| formula | symmetry | system | theory | remark | result |
|---|---|---|---|---|---|
| monoclinic Ba2SrSn3O9 | P2/m | using the Ba2SrTi3O9 cell parameters | PBEsol | doubtful | directional harmonic mean hole mass ⟨1/mh*⟩⁻¹ 1.165 m_0 |
| tetragonal Al2AsSb | P-4m2 | [110] axis strained uniaxially by -2% | PET-MAD-S 1.6 (machine-learned potential) | - | E_strained − E_unstrained 1.838 meV/atom; uniaxial stress (tension positive) -1.122 GPa |
| trigonal TaWC | P3m1 | - | PET-OMat-S (machine-learned potential) | - | volume 13.3 Å3/atom |
| orthorhombic Ru4RhCo3 | Pmm2 | +2% equibiaxial strain in (001), other strain components zero | SevenNet-l3i5 (machine-learned potential) | - | E_strained − E_unstrained 18.24 meV/atom; mean in-plane normal stress in the tension-positive convention 10.66 GPa |
| rhombohedral Hf2VWMn4 | R-3m | - | PET-OMat-S (machine-learned potential) | - | volume 14.1 Å3/atom |
| trigonal Zn2SSe | P3m1 | [0001] axis strained uniaxially by -0.5% | PBEsol | - | computed bandgap energy 1.36 eV |
| monoclinic InAlO3 | Cm | - | revPBE+D3(BJ) | doubtful | directional harmonic mean hole mass ⟨1/mh*⟩⁻¹ 2.787 m_0 |
| monoclinic Cd4SSeTe2 | Pm | - | optB88-vdW | doubtful | modulus of rigidity (Hill average) 11.15 GPa; modulus of elasticity (Hill average) 30.72 GPa; Poisson's ratio νH in the Hill approximation 0.378; longitudinal acoustic velocity (polycrystalline average) 3.286 km s⁻¹; vt (polycrystal) 1.456 km s⁻¹; Debye temperature ΘD from the average sound velocity 153.8 K |
| cubic NbMoCo4 | F-43m | - | PBEsol | - | volume 11.9 Å3/atom |
| orthorhombic PtGe4 | Ccce | - | rev-vdW-DF2 | - | volume 18.8 Å3/atom |
| cubic TiPd2Ag | Fm-3m | - | PBEsol | - | softest optical mode frequency at q = 0 (negative if unstable) 130.4 1/cm |
| hexagonal HfW3C2 | P63/mmc | - | LAK | - | computed bandgap energy 0.00 eV |